First-principles data

We ran DFT-PBEsol on V5MnB8 (C2, monoclinic) (-1.5% biaxial strain in the (100) plane) and found that its unit cell dimension a is 4.210 angstrom, its cell length b is 12.87 angstrom, its lattice parameter c is 4.128 angstrom, its crystal density is 5.881 g/cm³, its average nearest-neighbor distance is 1.916 angstrom and its min. B–1NN distance is 1.705 angstrom.